Simulation summary

| compound | symmetry | case | theory | result |
|---|---|---|---|---|
| Cu4TiS4 | I-42m | -4.5% biaxial strain in the (001) plane | DFT (LDA) | E_strained − E_unstrained 29.48 meV atom⁻¹; average in-plane stress (tensile positive) -6.678 GPa |
| Cu2PbO2 | C2/c | +2.25% shear strain between [001] and [010] | PET-OMat-S (machine-learned potential) | E_strained − E_unstrained 0.574 meV atom⁻¹; shear component of the stress tensor 0.522 GPa |
| tetradymite-type Sb2SeTe2 | R-3m | +2% biaxial strain in the (0001) plane | MACE-MPA-0+D3(BJ) (machine-learned potential) | E_strained − E_unstrained 3.816 meV atom⁻¹; average in-plane stress (tensile positive) 1.010 GPa |
| Ta3NbSe16I2 | F222 | +2% uniaxial strain along [001], other dimensions held | DFT (PBEsol) | E_strained − E_unstrained 1.258 meV atom⁻¹; uniaxial stress (tension positive) 0.831 GPa |